First-principles data

Sc$_{3}$ZnO [Pm$\bar{3}$m, no. 221], spin-orbit: if heavy / DFT (r2SCAN) / logarithmic moment ω$_{log}$ of the Eliashberg spectral function at the r2SCAN level, after any spin-orbit correction 26.7 meV / product λ⟨ω²⟩ of EPC constant and mean square phonon frequency in r2SCAN, with any SOC correction 207 meV²
Hf2TiPt3Zn3 [Pnma], (101) surface / DFT (r2SCAN) / specific surface energy 1.50 J/m^2